Calculated properties

1. amorphous Ga$_{2}$O$_{3}$, Ga atom (bonded to 4 O and 1 H; to 5 O without the defect; 1.77 Å from the defect) at an O vacancy holding one H (charge +1; as H on metal; the missing O was bonded to 3 Ga; nearest metals Ga at 1.8 Å, Ga at 1.9 Å, Ga at 2.4 Å, Ga at 3.3 Å and Ga at 3.6 Å): DFT-r2SCAN (remark: such values missed their lab check; a learned potential made the glass) nuclear quadrupole coupling constant C_Q of ⁷¹Ga 9.7 MHz, EFG asymmetry parameter η 0.48
2. amorphous InGaZnO$_{4}$, Ga atom (bonded to 4 O; 2.89 Å from the defect) at an O vacancy (charge 0; the missing O was bonded to 2 Ga and 1 Zn; nearest metals In at 2.1 Å, Zn at 2.1 Å, Ga at 2.2 Å, Ga at 2.9 Å and In at 3.2 Å): LAK on r2SCAN geometries (remark: such values missed their lab check; a learned potential made the glass) nuclear quadrupole coupling constant C_Q of ⁷¹Ga 17.7 MHz
3. amorphous In-Ga-Zn oxide (In:Ga:Zn = 2:2:1), Ga atom (bonded to 4 O at 1.82 to 2.00 Å), defect-free, quenched sample 5: LAK on r2SCAN geometries (remark: such values missed their lab check; a learned potential made the glass) nuclear quadrupole coupling constant C_Q of ⁷¹Ga 25.4 MHz
4. amorphous In-Ga-Zn oxide (In:Ga:Zn = 1:3:2), Ga atom (bonded to 4 O; 2.53 Å from the defect) at an O vacancy (charge +2; the missing O was bonded to 1 In, 1 Ga and 1 Zn; nearest metals In at 2.2 Å, Ga at 2.5 Å, Zn at 2.7 Å, Zn at 3.0 Å and Ga at 3.8 Å): LAK on r2SCAN geometries (remark: such values missed their lab check; a learned potential made the glass; includes a lasting rearrangement of the glass; the sign means little, as η is near 1) nuclear quadrupole coupling constant C_Q of ⁷¹Ga 19.1 MHz